Computed values

Formula, Functional, "Hf–N distance in the transition state, breaking bond [angstrom]", "Magnitude of the imaginary vibrational wavenumber at the saddle point, slab kept rigid [cm-1]", Total net Bader charge of the adsorbed species in the TS geometry [e], Zero-point vibrational energy correction to the forward reaction barrier [eV]
reaction HfH(NH2)CpCl2* → HfHCpCl2* + NH2* on Hf/N-terminated HfN(100), rev-vdW-DF2, 3.00, 201, -1.19, -0.02